r2SCAN+rVV10 predicts that one CH4 molecule in non-crystalline As₂Se₃ (at one cell's bottleneck, centred 1.76 Å from the nearest atom of the undisturbed glass, closest contact H to As 2.49 Å, at the transition state) (remark: a learned potential made the glass; one of the path's saddles is unconfirmed, so the barrier may be too low; a lower path may be missing) has a harmonic wavenumber of the guest with the glass held still (7th highest mode) of 1320 cm-1, a harmonic wavenumber of the guest with the glass held still (8th highest mode) of 1300 cm-1, a harmonic wavenumber of the guest with the glass held still (9th highest mode) of 1270 cm-1, a harmonic wavenumber of the guest with the glass held still (10th highest mode) of 400 cm-1, a harmonic wavenumber of the guest with the glass held still (11th highest mode) of 310 cm-1 and a harmonic wavenumber of the guest with the glass held still (12th highest mode) of 270 cm-1.